First-principles data

We ran r2SCAN meta-GGA on a neutral V_Pd center in PdSe6Cl2 in P2_1/c, No. 14 (36-atom cell) and found that its calculated largest Eg near the Fermi energy is 1.151 eV and its calculated highest occupied to lowest unoccupied eigenvalue gap is 0.000 eV. We ran r2SCAN meta-GGA on KLiS in P63/mmc and found that its unit-cell parameter a is 4.195 Å and its unit-cell parameter c is 8.953 Å. When a Ta_Ni center in D019 Ni3Sn (1 in 18) is calculated with TM, the N(E) within ~0.4 eV of EF is 0.763 states/eV per atom. We ran HSE12s on the (100) surface of FeIr2 in C2/m (14.0 Å film) (remark: not the ground state) and found that its N(E) within ~0.2 eV of EF is 0.498 states/eV per atom, its degree of spin polarisation around EF is -13.86 % and its maximum local spin moment is 3.725 Bohr magnetons. When a neutral Al_As center in B3 aluminum arsenide (54-atom cell) is calculated with r2SCAN meta-GGA, the total spin moment ms of the cell is 1.994 Bohr magnetons and the maximum local spin moment is 0.180 Bohr magnetons. We ran DFT-LDA on the LaNiAgSi2(100) surface in P4/nmm, No. 129 (4.2 Å film) and found that its WF is 3.28 eV. We ran HSE06 hybrid DFT on the La6Co2N(110) surface in C2/m, No. 12 (11.2 Å film) and found that its N(E) within ~0.2 eV of EF is 0.732 states/eV per atom. We ran GW (G0W0 from r2SCAN) on a sheet of In2TeSe in P63mc (1 layer) and found that its calculated bandgap energy is 2.57 eV.